Formula, Space group, Theory, Result, observed
Ni4PtB3, #140, DFT-r2SCAN, cell volume per atom 9.3 A^3/atom, -
Pd5B2, C2/c, DFT-r2SCAN, ρ 10.57 g/cm³; energy above the lowest-energy combination of other phases 8 meV atom⁻¹; crystal binding energy relative to isolated atoms 4.96 eV/atom; N(EF) 0.31 per eV per atom, density 10.684 g/cm³ (X-ray)
Y2Be2SiO7, P21, DFT-HSE06, calculated Eg (direct) 6.27 eV, -
(001) Mg2Rh surface, #139, r2SCAN+rVV10, work function 3.24 eV, -